Ti2FeO6 (space group P-421m); r2SCAN+U; formation energy: -2.60 eV/atom
3R-FeCuO2, compare: mixture; RPBE against the same mixture; energy in RPBE above the mixture of its competing phases: 28 meV per atom